Zr6AuAl (space group P4/mmm) / r²SCAN / plasma frequency 3.27 eV / root mean square (RMS) electron velocity on the Fermi surface 3.30 ×10⁵ m/s / figure of merit ρ0λ 16.4 ×10⁻¹⁶ Ω m² / lowest plasma frequency ωp 2.91 eV / largest intraband plasma frequency 3.44 eV / product of resistivity and electron mean free path along the most favourable axis 14.9 ×10⁻¹⁶ Ω m²
Zr2Ni2Zn (space group P4/mbm) / r²SCAN / plasma frequency 3.75 eV / root mean square (RMS) electron velocity on the Fermi surface 3.32 ×10⁵ m/s / figure of merit ρ0λ 12.9 ×10⁻¹⁶ Ω m² / lowest plasma frequency ωp 3.26 eV / largest intraband plasma frequency 4.57 eV / product of resistivity and electron mean free path along the most favourable axis 10.0 ×10⁻¹⁶ Ω m²
BaMg3Rh (space group Pm-3m) / r²SCAN / plasma frequency 4.15 eV / root mean square (RMS) electron velocity on the Fermi surface 5.63 ×10⁵ m/s / figure of merit ρ0λ 17.6 ×10⁻¹⁶ Ω m²
Ta4NbRu (space group Cmmm) / r²SCAN / plasma frequency 5.65 eV / root mean square (RMS) electron velocity on the Fermi surface 5.59 ×10⁵ m/s / figure of merit ρ0λ 9.37 ×10⁻¹⁶ Ω m² / lowest plasma frequency ωp 4.10 eV / largest intraband plasma frequency 6.30 eV / product of resistivity and electron mean free path along the most favourable axis 7.39 ×10⁻¹⁶ Ω m²
PdAu8Sn2 (space group Immm) / r²SCAN / plasma frequency 5.60 eV / root mean square (RMS) electron velocity on the Fermi surface 8.18 ×10⁵ m/s / figure of merit ρ0λ 13.3 ×10⁻¹⁶ Ω m² / lowest plasma frequency ωp 4.96 eV / largest intraband plasma frequency 5.94 eV / product of resistivity and electron mean free path along the most favourable axis 12.0 ×10⁻¹⁶ Ω m²
Y3Co2 (space group Cmmm) / r²SCAN / plasma frequency 1.67 eV / root mean square (RMS) electron velocity on the Fermi surface 2.39 ×10⁵ m/s / figure of merit ρ0λ 46.7 ×10⁻¹⁶ Ω m² / lowest plasma frequency ωp 1.45 eV / largest intraband plasma frequency 1.95 eV / product of resistivity and electron mean free path along the most favourable axis 37.7 ×10⁻¹⁶ Ω m²
CaAg3 (space group R-3m) / r²SCAN / plasma frequency 4.70 eV / root mean square (RMS) electron velocity on the Fermi surface 6.96 ×10⁵ m/s / figure of merit ρ0λ 16.8 ×10⁻¹⁶ Ω m² / lowest plasma frequency ωp 4.53 eV / largest intraband plasma frequency 5.02 eV / product of resistivity and electron mean free path along the most favourable axis 15.2 ×10⁻¹⁶ Ω m²
Ca9In4 (space group I4/m) / r²SCAN / plasma frequency 1.88 eV / root mean square (RMS) electron velocity on the Fermi surface 2.36 ×10⁵ m/s / figure of merit ρ0λ 35.9 ×10⁻¹⁶ Ω m² / lowest plasma frequency ωp 1.65 eV / largest intraband plasma frequency 1.99 eV / product of resistivity and electron mean free path along the most favourable axis 32.7 ×10⁻¹⁶ Ω m²
Pd4AuBi2 (space group C2/m) / r²SCAN / plasma frequency 4.36 eV / root mean square (RMS) electron velocity on the Fermi surface 5.53 ×10⁵ m/s / figure of merit ρ0λ 14.9 ×10⁻¹⁶ Ω m² / lowest plasma frequency ωp 3.39 eV / largest intraband plasma frequency 4.82 eV / product of resistivity and electron mean free path along the most favourable axis 12.6 ×10⁻¹⁶ Ω m²
EuSi2 (space group P6/mmm) / r²SCAN / plasma frequency 3.23 eV / root mean square (RMS) electron velocity on the Fermi surface 4.21 ×10⁵ m/s / figure of merit ρ0λ 21.3 ×10⁻¹⁶ Ω m² / lowest plasma frequency ωp 2.47 eV / largest intraband plasma frequency 3.54 eV / product of resistivity and electron mean free path along the most favourable axis 18.1 ×10⁻¹⁶ Ω m²
Zr3RuGa3Ge2 (space group P-62m) / r²SCAN / plasma frequency 3.08 eV / root mean square (RMS) electron velocity on the Fermi surface 3.30 ×10⁵ m/s / figure of merit ρ0λ 20.2 ×10⁻¹⁶ Ω m² / lowest plasma frequency ωp 3.07 eV / largest intraband plasma frequency 3.09 eV / product of resistivity and electron mean free path along the most favourable axis 14.1 ×10⁻¹⁶ Ω m²
NbRhTe4 (space group Pmn21) / r²SCAN+rVV10 / plasma frequency 1.09 eV / root mean square (RMS) electron velocity on the Fermi surface 3.01 ×10⁵ m/s / figure of merit ρ0λ 134 ×10⁻¹⁶ Ω m² / lowest plasma frequency ωp 0.79 eV / largest intraband plasma frequency 1.50 eV / product of resistivity and electron mean free path along the most favourable axis 72.3 ×10⁻¹⁶ Ω m²